Simulation summary

pristine iridium (100) surface, recoil ejection of Ir from the surface, kick along the outward normal to the Ir atom, which has 8 Ir-Ir bonds to the surface and is outermost, 1.18 nm² cell at 0 K, one trajectory after a recoil of 9.032 eV; r2SCAN molecular dynamics; m(Ir) within the atomic spheres at t = 187.58 fs 2.43 μB; m(Ir) within the atomic spheres at t = 247.58 fs 2.44 μB